* 4H-S₂Sn, free-standing 2D crystal, 2 layers thick: HSE06 electron affinity (EA) 5.0 eV [experimental value: S2Sn (P-3m1): electron affinity = 4.16 eV (single crystal, 300 K, slight surface contamination, possible band bending, XPS and IPES)]
* ordered ZnS₀.₅Se₀.₅ (space group Cm), (010) surface, d_slab = 9.7 Å: HSE06@PBE electron affinity (EA) 3.4 eV
* chalcopyrite As₂MgSn, (110) surface, d_slab = 10.8 Å: PBE+D3 electron affinity (EA) 4.3 eV
* Bi₂InSbTe₆ (space group Pm), free-standing 2D crystal, 2 layers thick: PBEsol+D3(BJ) (remark: doubtful) electron affinity (EA) 5.0 eV
* matlockite-type BrFSr, (100) surface, d_slab = 4.2 Å: r2SCAN electron affinity (EA) 1.9 eV
* AlAs₃Ga₂ (space group P3m1), (112̄0) surface, d_slab = 4.1 Å: PBE electron affinity (EA) 3.6 eV
* antifluorite K₂Se, (111) surface, d_slab = 12.9 Å: HSE06@PBE electron affinity (EA) 1.1 eV
* Bi2Sb2SeTe5 (space group C2/m), sheet, 3 layers: LDA electron affinity (EA) 4.8 eV
* AlInO₃ (space group C2/m), (100) surface, d_slab = 6.3 Å: PBE electron affinity (EA) 4.1 eV
* BiSbSe₂Te (space group R3m), free-standing 2D crystal, 2 layers thick: HSE06@PBE electron affinity (EA) 4.5 eV
* α-quartz SiO2 (space group P3221), (0001) surface, 9.1 Å film: RPBE electron affinity (EA) 4.1 eV [experimental value: SiO2 (amorphous): electron affinity = 0.9 eV (298 K)]
* InGa2P2As (space group Imm2), (100) surface, 6.1 Å film: HSE06@PBE electron affinity (EA) 4.4 eV
* wurtzite HgSe, (112̄0) surface, d_slab = 8.7 Å: LDA electron affinity (EA) 4.8 eV
* CuPt-ordered GaAlAs2 (space group R3m), (11-20) surface, 8.1 Å film: PBE+D3(BJ) electron affinity (EA) 3.9 eV
* CdI2, S substituting for I in a sheet, under +1% of biaxial strain in its plane, 7.14% S: HSE06 (remark: doubtful) electron affinity (EA) 5.8 eV
* ordered In₀.₅Ga₀.₅Se (space group R3m), free-standing 2D crystal, 1L nanosheet: HSE06@PBE (remark: doubtful) electron affinity (EA) 4.1 eV